Calculated properties

Ga2InP3 (Imm2), -1% biaxial strain in the (001) plane by PBEsol -> volume 21.5 Å³ per atom
YInN2 (P4/mmm), +1% biaxial strain in the (001) plane by PBEsol -> volume 13.7 Å³ per atom